With HSEsol, we obtain for La2PbI2 in R-3m, rhombohedral (remark: doubtful: the run may have ended in a false, metastable or unconverged electronic or spin state) a calculated minimum vertical band gap of 0.770 eV.

Calculations on Na3ScF6 in P21/c with HISS yield a calculated minimum vertical band gap of 10.40 eV.